Computed values

OH-terminated α-cristobalite SiO<sub>2</sub>(101) bearing 4.9 single Si–OH groups per square nanometer, C atom (in a molecule with no bond to the surface; bonded to 3 H and C; C-C 1.52 Å) of intact adsorbed Zr(NEtMe)4, adsorbed at a surface density of 0.61 × 10¹⁴ per cm² by PBEsol ΔSCF on r2SCAN+rVV10 geometries (remark: its lab check passed, but had no case like this; at best metastable, as a reacted form is lower) => BE(C 1s) relative to E<sub>vac</sub> of the surface prior to adsorption (single-line experimental calibration) 290.45 eV
hydroxyl-covered monoclinic HfO<sub>2</sub>(-111) with OH densities of 2.3 nm⁻² (terminal) and 2.3 nm⁻² (bridging), C atom (in C4H10Ga; bonded to 3 H and C; 1.4 Å above the adsorbate-free surface's top heavy atom) of the adsorbed product of the step O-H* + GaEt3 → O-GaEt2* + C2H6, adsorbed at a surface density of 0.76 × 10¹⁴ per cm² by HSE06 ΔSCF on r2SCAN+rVV10 geometries (remark: its lab check passed, but had no case like this; the product may have lower forms) => BE(C 1s) relative to E<sub>vac</sub> of the surface prior to adsorption (single-line experimental calibration) 289.79 eV